Simulation summary

cinnabar (HgS), Al replacing Hg (Al_Hg), with 16.7% aluminum | r²SCAN+D3(BJ) | mean distance from the doped site to its 2 nearest neighbours: 2.498 Å
Sc₂BiO₄Cl (#123), P replacing O (P_O), with 25% phosphorus | GGA-PBEsol | mean distance from the doped site to its 2 nearest neighbours: 2.713 Å | change in volume per atom: 2.572 %
trigonal Te, Sb at a substitutional site (Sb_Te), with 11.1% antimony | PBE+D3(BJ) (remark: doubtful) | mean distance from the doped site to its 2 nearest neighbours: 3.058 Å
AuCuO (#67), Zn replacing Au (Zn_Au), site fraction 1/8 | DFT-LDA | mean distance from the doped site to its 2 nearest neighbours: 1.901 Å
cubic perovskite SrTiO₃, P replacing O (P_O), site fraction 1/24 | GGA-PBEsol | mean distance from the doped site to its 2 nearest neighbours: 2.225 Å | change in volume per atom: 4.024 %